At the HSE06 level, Ca7Ir16VO48 (space group P1) shows a calculated bandgap of 1.07 eV.